InGaZnO4 (amorphous), O atom (neighbours Zn at 1.89 Å (which has 4 O), Zn at 1.94 Å (4 O), Ga at 2.01 Å (5 O), In at 2.34 Å (6 O)), defect-free quenched configuration #2, spectral broadening 1 eV, measured ZnO peak used as the energy calibration standard
functional: r2SCAN with a full core hole
remark: not checked against measurements; a learned potential made the glass
peak absorption cross section at the oxygen K edge (1st peak out of 3): 1.23 Mb
σ_abs at O K-edge peak 2 of 3: 0.73 Mb
O K-edge XAS peak height (absolute cross section, 3rd of 3 peaks): 0.53 Mb

CH2-bridged OSG (SiCOH) with CH2 at 25% of the bridging sites (modeled as Si32C16O48H32), reaction Si-O + H2 → Si-H + H-O of one molecule with one Si-O bond, at one Si–O–Si linkage of 127°, 1.63 Å breaking bond selected for a low-energy saddle point, target Si bonded to 3 O and 1 C, leaving O to 2 Si
functional: transition-state theory on r2SCAN+rVV10
remark: not checked against measurements; the glass is a bond-switching model; may be several orders of magnitude too high; the highest of 2 saddles; no tunnelling or back reaction
log10 of the first-order rate constant in s⁻¹ at 25 °C for a molecule adjacent to the bond: -29.9
log10 of the rate in s⁻¹, normalized per bond, at the equilibrium gas loading for 1 bar and 25 °C: -34.2

cubic boron arsenide in #216, germanium on the arsenic site, net charge -1 per defect, number density 1 x 10^20/cm^3, scattering by free charge carriers excluded
functional: r2SCAN + T-matrix and Boltzmann transport
remark: this method missed its lab check on dopants that give free carriers; the change in the bonds probably reaches beyond the atoms calculated
relative decrease in lattice thermal conductivity κ_L at room temperature: 38 %
increase in thermal resistivity at room temperature: 0.43 m K/kW

a Si vacancy near the interface of HfO2 on Si(001), 1.7 Å into the Si from interface 1, the upper (001) face of Si against HfO2, at a site bonded to 4 Si
functional: hybrid DFT (HSE06)
remark: one site in one model; includes a wider rearrangement of the stack; not converged with the cell's size; this method missed its lab check
effective U for charge state +1: 1.27 eV
effective U for charge state 0: -0.66 eV

amorphous Ga-Zn oxide (Ga:Zn = 2:1), O atom (bonded to 2 Ga and 1 Zn; 3.58 Å from the defect) at interstitial H (charge -1; as a hydroxyl; nearest metals Ga at 2.4 Å, Zn at 2.4 Å, Ga at 2.7 Å, Ga at 2.9 Å and Ga at 2.9 Å)
functional: LAK on r2SCAN geometries
remark: such values missed their lab check; a learned potential made the glass; metals trap two of the electrons, and in HSE06 such forms are almost never as stable as charge +1; includes a lasting rearrangement of the glass; the sign means little, as η is near 1
¹⁷O QCC (C_Q): -5.33 MHz

wurtzite ZnS with Mg on 8.33% of the cation sites, stress-free, one quasi-random Zn44Mg4S48 cell, single domain
functional: DFT (r2SCAN)
remark: not checked against measurements
piezoelectric strain constant d33: 2.3 pm/V
piezoelectric strain constant d31: -1.5 pm/V
piezoelectric strain constant d15: -4.2 pm/V
d33,f piezo coefficient of a clamped thin film (c-axis direction): 1.44 pm/V

non-crystalline In–Ga–Zn oxide with [In]:[Ga]:[Zn] = 4:1:1, O atom (bonded to 3 In and 1 Zn at 1.96 to 2.25 Å), quenched, defect-free, sample ID 4
functional: DFT (r2SCAN)
remark: such values missed their lab check; a learned potential made the glass
¹⁷O QCC (C_Q): 4.50 MHz
EFG tensor asymmetry: 0.45

alpha-quartz germanium dioxide in #152, boron on the germanium site, charge +1, spin 1, about C1 symmetry, nucleus: B with 4 O at 1.38 to 1.56 Å, part of the defect, 1.56 Å from the atom with the most spin
functional: hybrid DFT (HSE06)
remark: a lower, rearranged state exists
¹¹B quadrupolar coupling constant C_Q: -1.36 MHz
asymmetry parameter of the electric-field-gradient (EFG) tensor: 0.79
Voronoi spin population of the atom: -0.035 electrons
l = 0 projected spin population in the atom's PAW sphere: -0.009 electrons
p-orbital spin population in the atom's PAW sphere: -0.029 electrons

Sc-doped m-HfO2 (P21/c), 6.25 cat% Sc, with 1.56% compensating O vacancies, in-plane cell vectors of the polar phase's (001) plane scaled by 0% biaxial strain, own orientation of lowest energy, one special quasi-random Hf30Sc2O63 cell
functional: DFT (LDA)
remark: not checked against measurements
pseudocubic short-axis length: 4.977 angstrom
median of the three pseudocubic lattice parameters: 5.174 angstrom
maximum pseudocubic lattice parameter: 5.214 angstrom

vacant Si site near the SiO2/Si(001) interface (structural model 3), 4.8 Å on the Si side of interface 2, site bonded to 4 Si atoms
functional: DFT (r2SCAN)
remark: one site in one model; a nearby site is lower; a lower state of another sort isn't counted; the defect moves or rebonds away from this site; the carrier is trapped on other atoms nearby; not converged with the cell's size; the same calculation in HSE06 missed its lab check
effective U for charge state -1: 0.87 eV

gas-phase dissociative electron attachment e⁻ + Ta(OMe)4 → Ta(OMe)3⁻ + OCH3
functional: r2SCAN-D4//ωB97X-D3(BJ)
remark: not checked against measurements
thermochemical onset at 0 K: 4.21 eV

non-crystalline In–Ga–Zn oxide with [In]:[Ga]:[Zn] = 10:1:1, In atom (neighbours O at 2.11, 2.21, 2.22, 2.34 and 2.46 Å; H at 1.84 Å; nearest metal In at 3.36 Å; 1.84 Å from the defect) at an O vacancy holding two H (charge 0; as two H on metals; the missing O was bonded to 3 In; nearest metals In at 1.7 Å, In at 2.3 Å, In at 2.3 Å, In at 3.1 Å and In at 3.6 Å)
functional: DFT (r2SCAN)
remark: not checked against measurements; a learned potential made the glass; with the core hole its sign may differ
In 1s binding energy shift without final-state effects, relative to the In average in the defect-free film: 0.50 eV
defect-induced initial-state shift in the In 1s binding energy of the same atom: 0.56 eV